copper (Cu) in Fm-3m, randomly distributed substitutional I on Cu sites, 5.8 per 100 lattice sites | GGA-PBEsol (remark: the lattice partly rebuilt itself on relaxing; a cell changed shape, which a film might not allow; not fully relaxed) | density of states at the Fermi level: 0.29 states/(eV atom)
grain-boundary Zr in fcc Rh, S11 (113)[1-10] symmetric tilt boundary, one solute atom per 0.84 nm² | GGA-PBEsol (remark: the same calculation in r2SCAN missed its lab check) | segregation energy from a substitutional site in bulk Rh (negative if bound) (most stable site): -0.32 eV
antiferrodistortive strontium titanate, vanadium at the Ti position, net spin 0 μB at charge +1 and 1 μB at charge 0 | r2SCAN + one-dimensional multiphonon theory with HSE06 coupling (remark: the carrier changes its orbital on the way; depends on the cell's size; may include a distortion of the host itself; from an extrapolated curve; such values missed their lab check badly, and real capture can be far faster) | direct multiphonon capture cross-section at 300 K (electron capture at charge +1): 1.3e-14 cm²
a-Si3N4 surface at coverages of 4.3 nm⁻² for NH2 and 4.3 nm⁻² for NH, etch step (*N)3Si(NH2) + HF(g) + NH3(g) → (*N)2SiF(NH2) + *NH + NH3(g) (HF breaking the Si-N back bond, with NH3 as the proton's relay), at the Si that starts bonded to N at 1.73, N at 1.73, N at 1.79 and N at 1.79 Å, whose 1.79 Å bond breaks, 1.16 nm² cell | rev-vdW-DF2//r2SCAN+rVV10 (remark: not checked against measurements; its edge-sharing tetrahedra may be unusually reactive; one patch of a glass that a learned potential made; one site of one small amorphous model; other bonds change too; the product has a lower form; the surface is metastable, as it has a lower form) | reaction energy (from the separated reactants to the separated products): -0.34 eV | reaction energy (from the separated reactants to the adsorbed products, before desorption): -0.64 eV
germanium (Ge) in Fd-3m, Ag on an interstitial site at the 90° Lomer dislocation, Burgers vector 1/2⟨110⟩, line along ⟨110⟩, glide plane (001), core structure: 5/7 ring, one defect per 16.1 Å of line | r²SCAN (remark: the crystal between the cell's cores is strongly sheared) | distance from Ag to its nearest atom (in the bulk, charge +1): 2.60 Å | Löwdin charge of Ag (in the bulk, charge +1): 0.84 e
Al2Ca in Fd-3m, single additional Ca atom, having taken the site of one Al, which it pushed off | LAK + defect scattering theory (remark: not checked against measurements; less reliable, as a host atom has left its site) | residual resistivity in the dilute limit: 26.3 μΩ cm per at.%
amorphous Ga-Zn mixed oxide with a molar Ga-to-Zn ratio of 1:1, O atom (of a hydroxyl; neighbours Zn at 1.96 Å (which has 4 O), Zn at 2.04 Å (4 O), Zn at 2.12 Å (4 O); H at 0.979 Å; 0.98 Å from the defect) at interstitial H (charge +1; as a hydroxyl; nearest metals Zn at 2.4 Å, Zn at 2.4 Å, Zn at 2.6 Å, Ga at 2.7 Å and Zn at 2.7 Å) | r²SCAN (remark: such values missed their lab check; a learned potential made the glass; includes a lasting rearrangement of the glass) | quadrupole coupling C_Q of ¹⁷O: -5.30 MHz | field-gradient asymmetry η: 0.88
a-HfO2 on a-In3GaZn2O8, O atom (bonded to 3 Hf at 2.00 to 2.22 Å; 2.8 Å from the defect's centre; 1.9 Å into the amorphous HfO2 from the interface) at an O vacancy (charge 0; 0.7 Å into the amorphous In3GaZn2O8 from the interface) in a stack | PBEsol ΔSCF on HSE06 geometries (remark: atoms' shifts narrowly missed their lab check; one small model of the interface) | core-level O 1s binding-energy shift (relative to the mean line inside the amorphous HfO2 without the defect): 0.25 eV | initial-state part of the O 1s shift (relative to the mean line inside the amorphous HfO2 without the defect): 0.36 eV | final-state (screening) part of the O 1s shift (relative to the mean line inside the amorphous HfO2 without the defect): -0.11 eV
B-Nb2O5 in C2/c, Bi on Nb's site | r2SCAN with HSE06 band edges | zero phonon line (hole capture at charge -2): 2.17 eV | relaxation energy (hole capture at charge -2): 0.66 eV | mean phonon energy (hole capture at charge -2): 77 meV | lower bound on the Huang Rhys factor (hole capture at charge -2): 8.6 | classical barrier to nonradiative capture (hole capture at charge -2): 0.87 eV | emission width at 300 K (hole capture at charge -2): 0.56 eV
tetragonal P42/nmc ZrO2 with Al substituting 12.5% of the cation sites and charge-compensating vacancies on 3.12% of the O sites, clamped to the polar phase's (001) plane at 0% biaxial strain, in its own lowest orientation, one quasi-random Zr28Al4O62 cell | r²SCAN (remark: the same calculation in r2SCAN+rVV10 missed its lab check; the tetragonal cell is distorted, and is tetragonal only on average) | energy relative to the monoclinic film: 0.8 meV per formula unit
amorphous In-Ga-Zn oxide (In:Ga:Zn = 1:3:2), O atom (neighbours Zn at 1.89 Å (which has 4 O), Ga at 1.90 Å (5 O), Ga at 1.99 Å (3 O); 3.13 Å from the defect) at an O vacancy holding one H (charge -1; as H on metal; the missing O was bonded to 2 Ga and 1 Zn; nearest metals Ga at 1.5 Å, Ga at 1.6 Å, Zn at 2.0 Å, Ga at 3.5 Å and Zn at 3.5 Å) | r²SCAN (remark: such values missed their lab check; a learned potential made the glass; metals trap two of the electrons, and in HSE06 such forms are almost never as stable as charge +1) | quadrupole coupling C_Q of ¹⁷O: 4.48 MHz | field-gradient asymmetry η: 0.64
the reaction Si2H6* → SiH3SiH2* + H* on Si-terminated IrSi(011) (axes b < a < c) precovered with 2.5 CH2CHCH2 per nm², 1.57 nm² cell | harmonic transition-state theory on optB88-vdW//rev-vdW-DF2 (remark: the same calculation in rev-vdW-DF2 missed its lab check on clean surfaces' barriers; the saddle has no imaginary mode on a rigid slab; the saddle is mainly another motion than the bond's breaking) | log10 of the backward rate constant in s⁻¹ (300 °C, per site at unit coverages): -3.3 | log10 of the reaction probability per collision from the gas (300 °C, if the layer doesn't block it): -1.4
ionization of [La(C6H5O7)(H2O)6] in water to its conjugate base [La(C6H5O7)(OH)(H2O)5]⁻ and H⁺, ligand, in any protonation state: citrate | r2SCAN-D4/SMD//B3LYP-D4 with 12 explicit outer waters (remark: the same calculation in ωB97M-V/SMD missed its lab check; the method's mean absolute error on like measurements is 2.6 log units) | pKa at 25 °C: 10.3
(110) CuCl, reaction Cu* + Cl* + 2 CO(g) → Cu vacancy + CuCl(CO)2(g) at a top Cu atom (originally bonded to 3 Cl), 1.60 nm² cell | ωB97M-V//r2SCAN+rVV10 (remark: not checked against measurements; the whole slab distorted, so it may not be the real surface) | overall reaction energy per atom removed: 0.93 eV
amorphous Ga-Zn mixed oxide with a molar Ga-to-Zn ratio of 2:1, Ga atom (with a share of the trapped electrons; neighbours O at 1.93, 1.94 and 1.96 Å; nearest metal Ga at 2.58 Å; 3.93 Å from the defect) at interstitial H (charge -1; as a hydroxyl; nearest metals Ga at 2.5 Å, Zn at 2.5 Å, Zn at 2.5 Å, Ga at 3.0 Å and Ga at 3.0 Å) | HSE06 ΔSCF on r2SCAN geometries (remark: not checked against measurements; a learned potential made the glass; metals trap two of the electrons; includes a lasting rearrangement of the glass; without the cell's charged background, about 0.2 eV higher per unit of positive charge) | core-level Ga 2p binding-energy shift (relative to its element's mean in the defect-free film): 0.00 eV
TaC in Fm-3m, interstitial Br, most stable site, Br takes a site of C and pushes that atom out, Br next to 6 C and 6 Ta, host C displaced off the lattice sites | r²SCAN | Bader charge of Br: -0.70 e | Bader volume of Br: 16.2 Å³
clean (2×1)-reconstructed Si0.5Ge0.5(001) under −2.0% epitaxial strain, matched to Si, reaction PH3(g) → PH2* + H* (dissociative adsorption; PH2 goes to the Si atom and H to the Ge atom) at the two atoms of one dimer (bare Si and bare Ge), 2.36 nm² cell | transition-state theory on HSE06-D3(BJ)//r2SCAN+rVV10 (remark: r2SCAN+rVV10 missed its lab check on barriers; one random arrangement of the alloy) | log10 of the rate constant of crossing the barrier in s⁻¹ (from the adsorbed state, 800 °C): 8.1 | log10 of the rate constant of crossing the barrier in s⁻¹ (from the adsorbed state, 1000 °C): 8.8
reaction of SnHCl with H2 to form SnH2 and HCl in the gas phase | ωB97X-D3(BJ) | Sn-Cl distance (reacting bond in the first reactant): 2.36 Å | Sn-Cl Mayer bond order (reacting bond in the first reactant): 0.99 | Hirshfeld charge on the Sn in the first reactant: 0.39 e | H-H distance (reacting bond in the second reactant): 0.76 Å | H-H Mayer bond order (reacting bond in the second reactant): 1.00
bare Ru(10-10) substrate, ordered monolayer of the carboxylic acid C5H10O2 (R-COOH → RCOO* + ½ H2, R = butyl) | BEEF-vdW on rev-vdW-DF2 geometries (remark: not checked against measurements; a small difference, which magnifies errors) | reaction energy per added molecule (on going from 3.49 to 4.36 per nm², negative if favourable): -2.3 eV
hydroxylated α-Al2O3(0001) (15.3 bridging OH/nm²), band of the symmetric Al-O stretch of OH bonded to two Al and Hf (mixed with the symmetric Hf-O stretch of OH bonded to Hf; one mode per cell) at the reacting site before the step O-H* + O-Hf(OH)3* → (O)2Hf(OH)2* + H2O (earlier: HfCl4 binds at O-H and loses Cl as HCl, then H2O replaces the grafted group's Cl with OH, releasing HCl (three times)), 1.4 nm² cell | GGA-PBEsol | mean length of the stretching bonds: 1.890 Å
TiN(111)/orthorhombic Hf0.5Zr0.5O2/TiN(111) stack, interstitial N (1.4 Å outside the electrode's outer plane that the polarization points towards; nearest its centre are N at 0.0 Å, Ti at 2.1 Å and Ti at 2.2 Å) in a stack | PBEsol on r2SCAN geometries (remark: atoms' shifts narrowly missed their lab check; one small model of the interface; the stack's own moments are left out) | initial-state N 1s binding-energy shift caused by the defect (one atom 3.0 Å from the defect's centre): 0.01 eV | initial-state N 1s binding-energy shift caused by the defect (mean over 2 atoms 3.1 Å from the defect's centre): 0.03 eV | initial-state O 1s binding-energy shift caused by the defect (one atom 3.1 Å from the defect's centre, the lower in value of 2 sorts there): -0.07 eV | initial-state O 1s binding-energy shift caused by the defect (one atom 3.1 Å from the defect's centre, the higher in value of 2 sorts there): 0.01 eV | initial-state O 1s binding-energy shift caused by the defect (mean over 2 atoms 3.3 Å from the defect's centre, the lower in value of 2 sorts there): -0.07 eV | initial-state O 1s binding-energy shift caused by the defect (one atom 3.3 Å from the defect's centre, the higher in value of 2 sorts there): 0.06 eV
GaAs in F-43m, interstitial Ni at the perfect screw dislocation, Burgers vector 1/2⟨110⟩, line along ⟨110⟩, core structure: glide set, reconstructed with a double period, one defect per 16.0 Å of line | r²SCAN | distance from Ni to its nearest atom (at the core, charge 0): 2.24 Å | Löwdin charge of Ni (at the core, charge 0): 0.56 e | distance of its best site from the core's centre (charge 0): 0.9 Å | excess Voronoi volume of its best site in the clean core (charge 0): 5.4 %
bare AlN(10-10), surface Al atom (bonded to 3 N, and to N of the adsorbate; level with the adsorbate-free surface's top heavy atom) beside reacted SiH3(NiPr2) (split into C6H16NSi (on Al and N) and H (on Al)), coverage 1.08 per nm² | r2SCAN ΔSCF on r2SCAN+rVV10 geometries (remark: its lab check passed, but had no case like this; other products may be lower) | core-level Al 2p3/2 binding-energy shift (relative to the substrate's own line): 0.36 eV | initial-state part of the Al 2p3/2 shift (relative to the substrate's own line): 0.27 eV | final-state (screening) part of the Al 2p3/2 shift (relative to the substrate's own line): 0.09 eV
Ge_2Si≡Ge• near SiO2 on relaxed Si0.25Ge0.75(001), 0.5 Å into the Si0.25Ge0.75 from interface 2, total charge 0, reaction: Ge• + H2 → Ge-H + H | r²SCAN (remark: one path at one site in one model; the same calculation in HSE06 missed its lab check) | reaction energy from separated reactants to separated products: 1.37 eV
amorphous In-Ga mixed oxide with a molar In-to-Ga ratio of 2:1, O atom (bonded to 3 In and 1 Ga; 2.83 Å from the defect) at an O vacancy holding one H (charge +1; as H on metal; the missing O was bonded to 2 In and 1 Ga; nearest metals Ga at 1.9 Å, In at 2.1 Å, In at 2.4 Å, Ga at 3.0 Å and In at 3.1 Å) | r²SCAN (remark: such values missed their lab check; a learned potential made the glass) | quadrupole coupling C_Q of ¹⁷O: 3.72 MHz | field-gradient asymmetry η: 0.74
adsorbate-free Al(111), C atom (bonded to 3 H and C; one of 4 alike) of intact adsorbed Si(OEt)4, coverage 0.91 per nm² | r2SCAN+rVV10 | bond length C-H: 1.09 Å | bond length C-C: 1.51 Å | height above the adsorbate-free surface's top heavy atom: 5.0 Å
Al(C2H5)Cl adsorbed on Al/Ru-terminated RuAl(110) | r2SCAN+rVV10//rev-vdW-DF2 (remark: the same calculation in rev-vdW-DF2 missed its lab check; the slab's lower magnetic state isn't used) | formation energy (against Al(s), CH4(g), HCl(g) and H2(g)): -1.68 eV
H_i in a-In-Ga-Sn-O (In:Ga:Sn = 4:1:1), 155-atom sample no. 5 | DD-PBE0 + transition-state theory with r2SCAN prefactors (remark: a learned potential made the glass; the activation energy is too high, to judge by measurements on In-Ga-Zn oxides) | activation energy of the defect's diffusivity (charge +1, 100 to 400 °C): 1.43 eV | log10 of the diffusivity's Arrhenius prefactor in cm²/s (charge +1, 100 to 400 °C): -1.1
NH2O⁻ attack on SiH(GeH3)2–H (molecular model of SiGe) in water with rupture of the Si–H bond, 3 further explicit waters, etchant at 1 mol/L, associative path | LC-ωPBE-D3(BJ)/SMD//B3LYP-D4 (remark: this method missed its lab check; the change with temperature is unreliable) | log10 of the Eyring rate per bond in s⁻¹ (80 °C, 1 mol/L of etchant): -0.3
gas-phase dissociative electron attachment e⁻ + Ti(NMe2)3(O2CH) → Ti(NMe2)2(O2CH)⁻ + NMe2 | B2GP-PLYP-D3(BJ)//ωB97X-D3(BJ) (remark: not checked against measurements; a ground state's spin is unsure) | thermochemical threshold energy at 0 K: 3.18 eV
polar o-ZrO2 with 6.25% of the cations replaced by Ce, (001) film at +3% biaxial strain, one quasi-random Zr30Ce2O64 cell, uniform polarization reversal with the polar and spacer layers swapping roles | GGA-PBEsol (remark: the same calculation in r2SCAN+rVV10 missed its lab check; real films switch at far lower fields) | intrinsic coercive field from the path's steepest slope (forward): 27.7 MV/cm | intrinsic coercive field from the path's steepest slope (backward): 25.9 MV/cm
zinc-blende silicon carbide, Rh_Si, 3C polytype, charge -1, spin 1, about Cs symmetry, nucleus: C with 4 Si at 1.87 to 1.89 Å, 4.78 Å from the atom with the most spin, mean of 4 alike | HSE (remark: the ground state is unsure) | principal ¹³C hyperfine value (smallest in size): 12.2 MHz | principal ¹³C hyperfine value (middle in size): 12.3 MHz | principal ¹³C hyperfine value (largest in size): 14.9 MHz | core-polarization part of the isotropic ¹³C hyperfine coupling: -0.57 MHz